Simulation summary

Formula & System & Functional & Remark & Result \\
\hline
amorphous InGaZnO4 of low density (5.53 g/cm³) & O atom (bonded to 2 In and 2 Zn at 1.94 to 2.36 Å), defect-free, quenched sample 8 & HSE06 on r2SCAN geometries & such values missed their lab check; a learned potential made the glass & C_Q(¹⁷O) 1.30 MHz \\
reaction Al(CH3CH(CH2)CH3)2(dmap)* → Al(CH3CH(CH2)CH3)(dmap)* + CH3CH(CH2)CH3* on Al/Ni-terminated NiAl(110) & dmap: 1-dimethylamino-2-propoxide & RPBE//rev-vdW-DF2 & the reactant is unbound in this method, so this means little & E$_{TS}$ − E$_{IS}$, with the adsorbed reactant as initial state 0.56 eV \\